With r²SCAN, we obtain for ZrPd12In3 [P4/mmm] an incompressibility of 165 GPa.
Calculations on tetragonal Fe₂CoInN [P4/mmm] with r²SCAN yield an incompressibility of 185 GPa.
Calculations on orthorhombic MnFeB₂ [Amm2] with r²SCAN yield an incompressibility of 239 GPa.
Calculations on α-BaCaAlF₇ with r²SCAN yield an incompressibility of 69 GPa.
Calculations on monoclinic Zr₅S₂ [C2/c] with r²SCAN yield an incompressibility of 125 GPa.
With r²SCAN, we obtain for K3Cu8Te2S4 [C2/m] an incompressibility of 43 GPa.
Calculations on tetragonal Sc₂Mg₂Zr [I4/mmm] with r²SCAN yield an incompressibility of 56 GPa.
With r²SCAN, we obtain for monoclinic NaErO₂ [C2/c] an incompressibility of 109 GPa.